Simulation summary

Calculations on Cu2GaAlO4 (#10) (at 10 GPa) with PBE+D3 yield a mean electron effective mass of 0.56 electron masses.
With revPBE, we obtain for lithium bismuthate (LiBiO3) (#148) a lowest optical phonon at the zone centre (negative if imaginary) of 82.35 cm⁻¹.
With GGA-PBE, we obtain for Ti3Co3Ge2Si (#174) a density of states within about 0.2 eV of the Fermi level of 0.769 states/eV per atom.
Calculations on Mn3Co2NiPb6 (#65) with r²SCAN yield a spin polarisation near the Fermi level of -20.09 % and a largest spin moment on one atom of 3.961 μB.